r²SCAN+rVV10 run on stepped V(110) surface with a single Cu adatom at a close-packed step (remark: this method missed its lab check on barriers; the program warned about an electronic state) finished: Ed on the upper terrace (hop mechanism) = 0.290 eV, step-edge crossing barrier for a downward hop, referenced to the adatom at the upper edge = 1.022 eV, ESB for a descending hop (descent transition state relative to terrace transition state) = 0.905 eV, push-out barrier for step descent, from the upper edge = 0.386 eV, EES (exchange), descent saddle relative to terrace saddle = 0.268 eV
r²SCAN+rVV10 run on one Pd adatom at the triangular-microfaceted B step of the Rh(111) surface (remark: this method missed its lab check on barriers; the slab's magnetism may be an artefact) finished: Ed on the upper terrace (hop mechanism) = 0.146 eV, hop barrier for an adatom attached at the step's foot, moving along the step = 0.578 eV, step-edge crossing barrier for a downward hop, referenced to the adatom at the upper edge = 0.605 eV, ESB for a descending hop (descent transition state relative to terrace transition state) = 0.519 eV, push-out barrier for step descent, from the upper edge = 0.567 eV, EES (exchange), descent saddle relative to terrace saddle = 0.480 eV
RPBE run on stepped Pd(100) surface with a single Co adatom at a close-packed step (remark: the same calculation in r2SCAN+rVV10 missed its lab check on barriers; the slab's magnetism may be an artefact) finished: Ed on the upper terrace (hop mechanism) = 0.913 eV, hop barrier for an adatom attached at the step's foot, moving along the step = 0.616 eV, step-edge crossing barrier for a downward hop, referenced to the adatom at the upper edge = 1.089 eV, ESB for a descending hop (descent transition state relative to terrace transition state) = 0.252 eV, push-out barrier for step descent, from the upper edge = 0.347 eV, EES (exchange), descent saddle relative to terrace saddle = -0.490 eV
RPBE run on stepped Au(100) surface with a single Cr adatom at a close-packed step (remark: the same calculation in r2SCAN+rVV10 missed its lab check on barriers) finished: Ed on the upper terrace (hop mechanism) = 0.651 eV, hop barrier for an adatom attached at the step's foot, moving along the step = 0.395 eV, step-edge crossing barrier for a downward hop, referenced to the adatom at the upper edge = 0.804 eV, ESB for a descending hop (descent transition state relative to terrace transition state) = 0.167 eV, push-out barrier for step descent, from the upper edge = 0.182 eV, EES (exchange), descent saddle relative to terrace saddle = -0.455 eV
RPBE run on Mn monomer at an A step (square microfacet) on Re(0001) (remark: the same calculation in r2SCAN+rVV10 missed its lab check on barriers; functionals disagree on its spin) finished: Ed on the upper terrace (hop mechanism) = 0.033 eV, hop barrier for an adatom attached at the step's foot, moving along the step = 0.457 eV, step-edge crossing barrier for a downward hop, referenced to the adatom at the upper edge = 0.306 eV, ESB for a descending hop (descent transition state relative to terrace transition state) = 0.360 eV, push-out barrier for step descent, from the upper edge = 0.747 eV, EES (exchange), descent saddle relative to terrace saddle = 0.801 eV
RPBE run on one Au adatom at the triangular-microfaceted B step of the Pt(111) surface (remark: the same calculation in r2SCAN+rVV10 missed its lab check on barriers; the program warned about an electronic state) finished: Ed on the upper terrace (hop mechanism) = 0.129 eV, hop barrier for an adatom attached at the step's foot, moving along the step = 0.328 eV, step-edge crossing barrier for a downward hop, referenced to the adatom at the upper edge = 0.219 eV, ESB for a descending hop (descent transition state relative to terrace transition state) = -0.089 eV
r²SCAN+rVV10 run on one Sb adatom at the triangular-microfaceted B step of the Ag(111) surface (remark: this method missed its lab check on barriers) finished: Ed on the upper terrace (hop mechanism) = 0.038 eV, hop barrier for an adatom attached at the step's foot, moving along the step = 0.419 eV, step-edge crossing barrier for a downward hop, referenced to the adatom at the upper edge = 0.677 eV, ESB for a descending hop (descent transition state relative to terrace transition state) = 0.639 eV, push-out barrier for step descent, from the upper edge = 0.081 eV, EES (exchange), descent saddle relative to terrace saddle = 0.043 eV
DFT (PBEsol) run on a single Al adatom at an A step (with a square microfacet) of Ir(111) (remark: the same calculation in r2SCAN+rVV10 missed its lab check on barriers) finished: Ed on the upper terrace (hop mechanism) = 0.239 eV, hop barrier for an adatom attached at the step's foot, moving along the step = 0.830 eV, step-edge crossing barrier for a downward hop, referenced to the adatom at the upper edge = 0.215 eV, ESB for a descending hop (descent transition state relative to terrace transition state) = 0.003 eV, push-out barrier for step descent, from the upper edge = 0.694 eV, EES (exchange), descent saddle relative to terrace saddle = 0.483 eV
r²SCAN+rVV10 run on Pt monomer at an A step (square microfacet) on Ti(0001) (remark: this method missed its lab check on barriers; the search for paths was incomplete) finished: Ed on the upper terrace (hop mechanism) = 0.197 eV, hop barrier for an adatom attached at the step's foot, moving along the step = 0.489 eV, step-edge crossing barrier for a downward hop, referenced to the adatom at the upper edge = 1.263 eV, ESB for a descending hop (descent transition state relative to terrace transition state) = 1.003 eV, push-out barrier for step descent, from the upper edge = 0.316 eV, EES (exchange), descent saddle relative to terrace saddle = 0.056 eV
RPBE run on stepped Nb(110) surface with a single Zn adatom at a close-packed step (remark: the same calculation in r2SCAN+rVV10 missed its lab check on barriers; the slab's magnetism may be an artefact) finished: Ed on the upper terrace (hop mechanism) = 0.101 eV, hop barrier for an adatom attached at the step's foot, moving along the step = 0.206 eV, step-edge crossing barrier for a downward hop, referenced to the adatom at the upper edge = 0.293 eV, ESB for a descending hop (descent transition state relative to terrace transition state) = 0.216 eV, push-out barrier for step descent, from the upper edge = 0.796 eV, EES (exchange), descent saddle relative to terrace saddle = 0.720 eV